Computed values

solid Fe(C5H4Me)2, molecular crystal, sp. gr. P21/c, Z(primitive) = 4 | PBE0-D4//rev-vdW-DF2 (remark: the same calculation in rev-vdW-DF2 missed its lab check on differences between like compounds) | Δ_subH at 298 K: 76.7 kJ mol⁻¹
the sublimation Li2(hmds)2(C4H10O)2(s) → Li2(hmds)2(C4H10O)2(g) (C4H10O has SMILES CCOCC), molecular crystal, space group P-4n2, 2 formula units per primitive cell | PBE0-D4//rev-vdW-DF2 (remark: the same calculation in rev-vdW-DF2 missed its lab check on differences between like compounds) | Δ_subH at 298 K: 122.8 kJ mol⁻¹
solid C12H27S3Sb (SMILES CC(C)(C)[S][Sb]([S]C(C)(C)C)[S]C(C)(C)C), molecular crystal, space group P63, 2 formula units per primitive cell, an ordered model of a disordered crystal | rev-vdW-DF2 (remark: this method missed its lab check on differences between like compounds; this functional's sublimation energies depend on the pseudopotentials) | Δ_subH at 298 K: 127.3 kJ mol⁻¹
solid Hf(C6H10NO)2(NEt2)2 (C6H10NO has SMILES CN=C(C)C=C(C)[O-]), molecular crystal, space group C2/c, Z = 2 in the primitive cell, hypothetical structure based on the Zr analogue | r2SCAN+rVV10//rev-vdW-DF2 (remark: the same calculation in rev-vdW-DF2 missed its lab check on differences between like compounds) | Δ_subH at 298 K: 137.5 kJ mol⁻¹
the sublimation 1/2 Al2(NMe2)4(Me)2(s) → AlC5H15N2(g), molecular crystal, space group P21/c, 4 formula units per primitive cell, hypothetical packing copied from the Ga analogue, an ordered model of a disordered crystal | rev-vdW-DF2 (remark: this method missed its lab check on differences between like compounds; this functional's sublimation energies depend on the pseudopotentials) | Δ_subH at 298 K: 150.8 kJ mol⁻¹